Computed values

At the r²SCAN level, Ni<sub>6</sub>SbSe<sub>2</sub> [I4mm] shows a volume of 13.9 Å³/atom.
According to r²SCAN, LaNiRhIn [Pmma] has a formation energy of -0.59 eV/atom.
According to r²SCAN, Au<sub>3</sub>SiY<sub>2</sub> [Fmmm] has a mean Bader charge (Y) of 1.84 e, a mean Bader charge (Au) of -1.20 e and a mean Bader charge (Si) of -0.08 e.
At the r²SCAN level, Au<sub>2</sub>K<sub>8</sub>OSe [Cmmm] shows a width of hyperbolic range of 0.00 eV and a mean interband ε2 from 800 to 2500 nm of 6.8.